Q: What does N12-SX give for the (100) face of CsAgCdTe2 [I-4m2, #119] (4.6 Å thick film)?
A: The calculated band gap is 1.9 eV.

Q: What does GGA-PBEsol give for a (110)-cut slab of RaTe (≈13 Å thick, Ra → Cd substitution at the outermost Ra sites)?
A: The calculated band gap is 0.0 eV.

Q: What does HSE give for the (001) face of Sc3MnC3 [Cmcm, #63] (9.3 Å thick film)?
A: The calculated band gap is 0.0 eV.

Task: estimate the HSE06+D3 result for Ti2Se5S [Pm, #6].
Answer: calculated band gap 0.5 eV

Task: estimate the GGA-PBEsol result for a (110)-cut slab of WRh8 (slab thickness ca. 11 Å, Miller indices {100} referred to the underlying cubic lattice).
Answer: calculated band gap 0.0 eV

Task: estimate the HSE03 result for the (001) surface of Ni5Si [Pmmn] (9.8 Å film).
Answer: calculated band gap 0.0 eV

Q: What does GGA-PBEsol give for the (100) face of La4BBrCl4 [C2/m, #12] (8.6 Å thick film)?
A: The calculated band gap is 0.0 eV.

Q: What does HISS give for Cu2Ge3O8 [C2/m] (remark: not the ground state)?
A: The calculated band gap is 4.7 eV.